Calculated properties

Task: estimate the HSE06 hybrid DFT result for a Ga-for-Si substitution complexed with a Si vacancy defect in zinc-blende Si0.5Ge0.5 in F-43m, no. 216 (chemically ordered alloy, defect charge 0, total spin 1/2, approximate point group C1).
Answer: net spin magnetization summed over all Ga sites 0.00 electrons, net spin magnetization summed over all Ge sites 0.69 electrons and net spin magnetization summed over all Si sites 0.31 electrons

Task: estimate the DD-PBE0 on HSE06 geometries result for a Sn-for-Ga substitution complexed with a Ga vacancy defect in monoclinic gallium oxide (charge state -1, total spin 1/2, on two Ga sites coordinated by 4 and 4 O atoms at average distances of 1.84 and 1.84 Å respectively, approximate point group Cs) (remark: this charge is never the stable one).
Answer: net spin magnetization summed over all Ga sites -0.02 electrons, net spin magnetization summed over all O sites 1.02 electrons and net spin magnetization summed over all Sn sites 0.00 electrons

Task: estimate the r2SCAN on HSE06 geometries result for the N interstitial in monoclinic IGZO in P2/m, no. 10 (spin-1/2 centre with charge 0 and pseudo-Cs symmetry, Ga/Zn row-ordered structure).
Answer: net spin magnetization summed over all Ga sites 0.00 electrons, net spin magnetization summed over all In sites 0.02 electrons, net spin magnetization summed over all N sites 0.74 electrons, net spin magnetization summed over all O sites 0.24 electrons and net spin magnetization summed over all Zn sites 0.00 electrons

Q: What does HSE06 hybrid DFT give for a Ga-for-Mg substitution complexed with a Ga-for-Mg substitution in magnesium oxide (-1 charge state, S = 1/2, approximate C2h symmetry) (remark: this charge is never the stable one)?
A: The net spin magnetization summed over all Ga sites is 0.52 electrons, the net spin magnetization summed over all Mg sites is 0.02 electrons and the net spin magnetization summed over all O sites is 0.46 electrons.

Task: estimate the r2SCAN on HSE06 geometries result for Zn on Ga's site next to a vacancy of P in zinc-blende GaP in F-43m (charge +1, spin 1/2, about C3v symmetry) (remark: this charge is never the stable one).
Answer: net spin magnetization summed over all Ga sites 0.72 electrons, net spin magnetization summed over all P sites 0.24 electrons and net spin magnetization summed over all Zn sites 0.04 electrons

Q: What does HSE06 hybrid DFT give for Li on Ga's site next to Sc on Ga's site in wurtzite GaN in P63mc (charge 0, spin 1, about Cs symmetry)?
A: The net spin magnetization summed over all Ga sites is -0.04 electrons, the net spin magnetization summed over all Li sites is 0.06 electrons, the net spin magnetization summed over all N sites is 1.97 electrons and the net spin magnetization summed over all Sc sites is 0.01 electrons.

Task: estimate the DD-PBE0 on HSE06 geometries result for a Ga-for-Zr substitution complexed with a Nb-for-Zr substitution in monoclinic zirconia (charge state -1, total spin 1/2, approximate point group C1).
Answer: net spin magnetization summed over all Ga sites 0.01 electrons, net spin magnetization summed over all Nb sites 0.76 electrons, net spin magnetization summed over all O sites 0.19 electrons and net spin magnetization summed over all Zr sites 0.05 electrons